| crystal | space group | system | theory | electron affinity [eV] |
|---|---|---|---|---|
| ordered Sn0.5Ge0.5O2(1 0 0) | Cmmm, #65 | slab thickness = 16.3 Å | PBE | 7.28 |
| Al6P3Sb2As | C2 | (100) surface, 6.1 Å film | HSE06@PBE | 4.73 |